Computed values

crystal, symmetry, system, theory, remark, result
Ni8GeSi3, Pm, "neutral Ni vacancy (site 2 of 8), 24-atom cell", DFT-PBEsol, -, mean outward shift of the defect site's first shell of neighbours -0.021 Å; largest shift of a host atom 0.074 Å
ZnGeN2, R3m, "(11-20) surface, 8.1 Å film", DFT-PBE, -, mean distance to the nearest neighbour 1.873 Å; distance between the film's outermost nuclei 7.014 Å; shortest distance between two atoms 1.772 Å
PbSiC2, #156, "(11-20) face, 6.8 Å film", DFT-PBE, -, surface energy 1.00 J/m2
Ga2AlAsSb2, #44, "(1 0 0) face, 4.3 Å film", HSE06@PBE, -, electron affinity 3.89 eV
NaAgO, F-43m, "(110) surface, 8.1 Å film", RPBE, -, ionization potential 3.31 eV
SnSi3CGe3, #160, "neutral silicon-on-carbon antisite (Si_C), 32-atom cell", optB88-vdW, -, density of states within about 0.4 eV of the Fermi level 0.052 states/eV per atom
Bi4S3Te3, -, 2D slab, DFT (LDA), -, electron affinity 5.19 eV
Ti3NiSi4, Pm, "Ge substituting for Si (10-fold site), 25% Ge", DFT-PBE, -, density of states within about 0.4 eV of the Fermi level 0.546 states/eV per atom
Sc2InCu3O6, #12, -, DFT-r2SCAN, -, formation energy -2.16 eV/atom
SnSi7, #156, "neutral silicon monovacancy (V_Si) (site 7 of 7), 32-atom cell, Si-rich", SevenNet-0 (machine-learned potential), -, formation energy 2.30 eV
sodium trivanadate (NaV3O8), #11, "hafnium at the vanadium position (Hf_V) (5-fold site), 16.7% Hf", DFT (LDA), "doubtful: the moment doesn't fit the electron count, so bands are partly filled on this k-mesh", net spin moment of the cell 0.502 μB; largest spin moment on one atom 0.267 μB
Ag5Cl3Br2, Immm, -, DFT-PBEsol, doubtful, hole mass (harmonic mean over directions) 0.584 m_e
ZrSnS2Te2, #156, "neutral zirconium monovacancy (V_Zr), 24-atom cell", DFT (LDA), "doubtful: the cell, or its vacuum, may be too small for this result", density of states within about 0.4 eV of the Fermi level 0.390 states/eV per atom
ZrTi2N3, #71, "(0 0 1) face, 9.3 Å film", DFT-PBE, -, work function 3.36 eV
chalcopyrite CGSe, #122, "zinc at the gallium position (Zn_Ga), 1 in 8", DFT-PBE, -, substitution energy 0.17 eV
L10 iron palladium, -, "(1 1 0) face, 15.3 Å film", DFT-PBE, -, mean distance to the nearest neighbour 2.638 Å; distance between the film's outermost nuclei 13.45 Å; shortest distance between two atoms 2.565 Å
PbCdTe2, #166, "(11-20) face, 4.4 Å film", DFT-PBEsol, -, mean distance to the nearest neighbour 2.833 Å; distance between the film's outermost nuclei 2.463 Å; shortest distance between two atoms 2.785 Å
HfTiSiGe, #1, -, r2SCAN+SOC, -, density of states within about 0.4 eV of the Fermi level 0.365 states/eV per atom
Sn2Ge2S3Te, #6, "2D slab, 1 layer", HSE06@PBE, -, theoretical smallest direct gap 1.291 eV
Zr3Ta2C5, #166, -, DFT-PBE, -, lowest optical phonon at the zone centre (negative if imaginary) 81.53 cm⁻¹
In2BrI, Amm2, -, DFT-HSE06, -, theoretical smallest direct gap 1.388 eV
HfTi3O8, #21, -, DFT-PBEsol, -, volume 12.0 Å³/atom
InGaTe2, P-6m2, -, rev-vdW-DF2, -, volume 33.5 Å³/atom
Sc2AlInN4, Pmm2, -, PET-OMAD-S (machine-learned potential), -, highest zone-centre vibration of the computed cell 658.1 cm⁻¹